First-principles data

With optB86b-vdW, we obtain for a two-layer MoSSe stack with atomic planes S, Mo, Se, Se, Mo, S from bottom to top, in AbA AbA stacking (out-of-plane pressure of 4 GPa, stacking labeled bottom to top, anions in uppercase) (remark: not checked against measurements; sensitive to the choice of valence shells) an energy (enthalpy) relative to AbA BcB stacking of 192.53 meV per unit cell and an interlayer spacing between the facing atomic planes of 3.433 Å.